DFT results

solid Pd(C8H8F6NO2)2 (C8H8F6NO2 has SMILES COCCN=C(C=C([O-])C(F)(F)F)C(F)(F)F), disordered molecular crystal modeled as ordered, space group P-1, 2 formula units in the primitive cell; r2SCAN-D4//rev-vdW-DF2 (remark: the same calculation in rev-vdW-DF2 missed its lab check on differences between like compounds); enthalpy change on sublimation at 298 K 129.5 kJ mol⁻¹
solid Sn(C7H11N2)2 (C7H11N2 has SMILES CN(C)Cc1ccc[n-]1), molecular solid, space group: P21/c, formula units per primitive cell: 4; rev-vdW-DF2 (remark: this method missed its lab check on differences between like compounds; this functional's sublimation energies depend on the pseudopotentials); enthalpy change on sublimation at 298 K 123.9 kJ mol⁻¹
the sublimation Al2(NMe2)4(Me)2(s) → Al2(NMe2)4(Me)2(g), molecular crystal, space group P21/c, 4 formula units per primitive cell, hypothetical packing copied from the Ga analogue, an ordered model of a disordered crystal; PBE0-D4//rev-vdW-DF2 (remark: the same calculation in rev-vdW-DF2 missed its lab check on differences between like compounds); enthalpy change on sublimation at 298 K 86.2 kJ mol⁻¹
solid Fe(C5H4Me)2, molecular solid, space group: P21/c, formula units per primitive cell: 4; rev-vdW-DF2 (remark: this method missed its lab check on differences between like compounds; this functional's sublimation energies depend on the pseudopotentials); enthalpy change on sublimation at 298 K 86.9 kJ mol⁻¹
Ga(iPr-guan)3 in the solid state, hypothetical P-1 molecular crystal with 2 formula units in the primitive cell, packing taken from the In analog; PBE0-D4//rev-vdW-DF2 (remark: the same calculation in rev-vdW-DF2 missed its lab check on differences between like compounds); enthalpy change on sublimation at 298 K 117.5 kJ mol⁻¹